Ga2(BO3)F3 [R32] was studied in DD-r2SCANH with spin-orbit coupling, where its smallest vertical gap relative to the band gap Eg, both from DD-r2SCANH equals 0.17 eV.

Within PBE, Pt₄YSi₂ [P4₂/mnm] is found to have a net magnetization of 0.00 μB per atom.

Within r2SCAN+rVV10, Al₂Pb₆Ge₆O₂₁ [P321] is found to have a net magnetization of 0.00 μB per atom.

double perovskite MnCoY₂O₆ was studied in r2SCAN, where its net magnetization equals 0.00 μB per atom.